r2SCAN gives an O atom (bonded to 1 In, 1 Ga and 2 Zn; 2.49 Å from the defect) at interstitial H (charge -1; as H on metal; nearest metals Zn at 1.7 Å, In at 2.0 Å, Ga at 2.4 Å, Zn at 3.0 Å and Ga at 3.1 Å) in amorphous InGaZnO$_4$ quenched at 3 K/ps (remark: not checked against measurements; a learned potential made the glass; usually not the lowest form at this charge; without the cell's charged background, about 0.2 eV higher per unit of positive charge; with the core hole its sign may differ) a ΔE$_B$(O 1s, initial state) with respect to the pristine-film O average of 0.77 eV and an O 1s binding energy shift in the initial-state approximation, relative to the same atom without the defect of -0.30 eV.
r2SCAN predicts that an O atom (neighbours Ga at 1.91 Å (which has 4 O), Zn at 2.03 Å (4 O), In at 2.11 Å (4 O), In at 2.22 Å (5 O); 2.43 Å from the defect) at an O vacancy (charge +2; the missing O was bonded to 2 In, 1 Ga and 1 Zn; nearest metals In at 2.0 Å, Zn at 2.3 Å, Ga at 2.3 Å, In at 2.7 Å and In at 3.4 Å) in amorphous In-Ga-Zn oxide (In:Ga:Zn = 4:2:3) (remark: not checked against measurements; a learned potential made the glass; the structure isn't a minimum in HSE06; without the cell's charged background, about 0.2 eV higher per unit of positive charge; with the core hole its sign may differ) has a ΔE$_B$(O 1s, initial state) with respect to the pristine-film O average of 0.78 eV and an O 1s binding energy shift in the initial-state approximation, relative to the same atom without the defect of 0.59 eV.